Within PET-OMat-S (machine-learned potential), TaAgCo4 (F-43m) is found to have a Voigt–Reuss–Hill shear modulus of 73.53 GPa, an E_VRH of 194.0 GPa, a c11 of 263.8 GPa, a c12 of 136.0 GPa, a c44 of 80.78 GPa and a Hill-averaged Poisson ratio of 0.319.
tetragonal Cu2CoSiSe4 (I-42m, no. 121) was studied in SevenNet-l3i5 (machine-learned potential), where its Voigt–Reuss–Hill shear modulus equals 21.33 GPa, its E_VRH equals 57.56 GPa, its highest Γ-point phonon frequency of the simulation cell equals 364.0 cm^-1, its Hill-averaged Poisson ratio equals 0.349, its longitudinal wave velocity of the polycrystalline aggregate equals 4.208 km s⁻¹ and its transverse wave speed cT in a polycrystalline solid equals 2.027 km s⁻¹.
Ta3Ga (Pm-3n) was studied in MACE-MPA-0 (machine-learned potential), where its Voigt–Reuss–Hill shear modulus equals 65.56 GPa, its E_VRH equals 163.9 GPa, its c11 equals 229.1 GPa, its c12 equals 49.62 GPa, its c44 equals 53.03 GPa and its Hill-averaged Poisson ratio equals 0.250.
monoclinic Sn4AsI2Br3 (C2/m, no. 12) was studied in PET-OMat-S (machine-learned potential), where its Voigt–Reuss–Hill shear modulus equals 8.64 GPa, its E_VRH equals 21.66 GPa, its highest Γ-point phonon frequency of the simulation cell equals 153.3 cm^-1, its mixing energy relative to Sn4AsI5 and Sn4AsBr5 in the C2/m structure equals 2.950 meV/atom, its Hill-averaged Poisson ratio equals 0.253 and its longitudinal wave velocity of the polycrystalline aggregate equals 2.342 km s⁻¹.
monoclinic SbScS2Te (Cm, no. 8) was studied in SevenNet-l3i5+D3(BJ) (machine-learned potential), where its Voigt–Reuss–Hill shear modulus equals 16.74 GPa, its E_VRH equals 44.09 GPa, its highest Γ-point phonon frequency of the simulation cell equals 292.1 cm^-1 and its Hill-averaged Poisson ratio equals 0.317.
Within PET-OMat-S (machine-learned potential), hexagonal Li2AuAs (P63/mmc, no. 194) is found to have a Voigt–Reuss–Hill shear modulus of 23.93 GPa, an E_VRH of 61.98 GPa, a c11 of 116.9 GPa, a c12 of 66.15 GPa, a c13 of 9.60 GPa and a c33 of 78.96 GPa.
Within PET-OMat-S (machine-learned potential), orthorhombic IrPt2Ag (Pmmm, no. 47) is found to have a Voigt–Reuss–Hill shear modulus of 69.12 GPa, an E_VRH of 186.1 GPa, a Hill-averaged Poisson ratio of 0.346, a longitudinal wave velocity of the polycrystalline aggregate of 4.020 km s⁻¹, a transverse wave speed cT in a polycrystalline solid of 1.949 km s⁻¹ and an elastic-constant Debye temperature TD of 260.1 K.
rhombohedral SrBaNBr (R-3m, no. 166) was studied in PET-MAD-S 1.6+D3(BJ) (machine-learned potential), where its Voigt–Reuss–Hill shear modulus equals 27.31 GPa, its E_VRH equals 68.07 GPa, its c11 equals 78.28 GPa, its c12 equals 26.15 GPa, its c13 equals 26.63 GPa and its c33 equals 87.98 GPa.
Ca3PBr3 (Pm-3m) was studied in PET-MAD-S 1.6 (machine-learned potential), where its Voigt–Reuss–Hill shear modulus equals 26.67 GPa, its E_VRH equals 64.87 GPa, its c11 equals 91.51 GPa, its c12 equals 11.43 GPa, its c44 equals 20.20 GPa and its Hill-averaged Poisson ratio equals 0.216.
trigonal Nb7MoC4 (P3m1, no. 156) was studied in PET-MAD-S 1.6 (machine-learned potential), where its Voigt–Reuss–Hill shear modulus equals 68.92 GPa, its E_VRH equals 186.3 GPa, its highest Γ-point phonon frequency of the simulation cell equals 618.1 cm^-1, its mixing energy relative to Mo2C and Nb2C in the P-3m1 structure equals -4.903 meV/atom, its Hill-averaged Poisson ratio equals 0.352 and its longitudinal wave velocity of the polycrystalline aggregate equals 6.183 km s⁻¹.
Within LDA, trigonal Sn2As2Te5 (P-3m1, no. 164) is found to have a Voigt–Reuss–Hill shear modulus of 29.79 GPa, an E_VRH of 73.34 GPa, a c11 of 97.54 GPa, a c12 of 23.93 GPa and a c13 of 31.90 GPa.
Within PET-MAD-S 1.6 (machine-learned potential), orthorhombic Sr4SSe3 (Pmmm, no. 47) is found to have a Voigt–Reuss–Hill shear modulus of 31.53 GPa, an E_VRH of 77.11 GPa, a highest Γ-point phonon frequency of the simulation cell of 214.7 cm^-1, a Hill-averaged Poisson ratio of 0.223, a longitudinal wave velocity of the polycrystalline aggregate of 4.543 km s⁻¹ and a transverse wave speed cT in a polycrystalline solid of 2.713 km s⁻¹.
TiFeCuIn (F-43m) was studied in PET-OMat-S (machine-learned potential) (remark: not the ground state), where its Voigt–Reuss–Hill shear modulus equals 46.99 GPa, its E_VRH equals 124.3 GPa, its c11 equals 148.9 GPa, its c12 equals 100.3 GPa, its c44 equals 72.93 GPa and its Hill-averaged Poisson ratio equals 0.322.
Within PET-MAD-S 1.6 (machine-learned potential), tetragonal BaWS4 (I41/amd, no. 141) is found to have a Voigt–Reuss–Hill shear modulus of 9.26 GPa, an E_VRH of 24.93 GPa, a c11 of 50.01 GPa, a c12 of 6.79 GPa, a c13 of 15.73 GPa and a c33 of 75.30 GPa.
Within LDA, Tl3ClBr2 (P-3m1) is found to have a Voigt–Reuss–Hill shear modulus of 8.82 GPa, an E_VRH of 24.01 GPa, a c11 of 41.44 GPa, a c12 of 18.14 GPa and a c13 of 26.77 GPa.
orthorhombic Ti2NbSn (Cmcm, no. 63) was studied in PET-OMat-S (machine-learned potential), where its Voigt–Reuss–Hill shear modulus equals 55.38 GPa, its E_VRH equals 144.4 GPa, its Hill-averaged Poisson ratio equals 0.304, its longitudinal wave velocity of the polycrystalline aggregate equals 5.295 km s⁻¹, its transverse wave speed cT in a polycrystalline solid equals 2.808 km s⁻¹ and its elastic-constant Debye temperature TD equals 355.4 K.